{"formula": "H segregated at the Σ3 (112)[1-10] symmetric tilt grain boundary in fcc Al", "case": "solute coverage of one atom per 0.78 nm²", "xc": "RPBE", "remark": "the same calculation in r2SCAN missed its lab check", "E_seg,min (from a bulk Al interstitial site, negative if bound) [eV]": -0.26}